First-principles data

| formula | space group | case | method | remark | result |
|---|---|---|---|---|---|
| triclinic C28H26Pb2 | P-1, no. 2 | - | r2SCAN+D3(BJ) | doubtful: two programs disagree under rVV10 | conduction-band effective mass 2.17 m_0 |
| trigonal AlGaP2 | P3m1, no. 156 | biaxially strained by +2% in the (0001) plane, cell otherwise fixed | DFT (PBEsol) | doubtful | static relative permittivity 12 |
| triclinic GaHg2NaS4 | P1, no. 1 | - | evGW0@r2SCAN | - | theoretical bandgap 1.7 eV |
| Ag2MnSeO6 | R3 | spins up-up-down | DFT (r2SCAN) | - | maximum site-projected spin moment 2.756 μ_B; energy relative to the ferromagnetically initialized state 0.662 meV per Mn atom |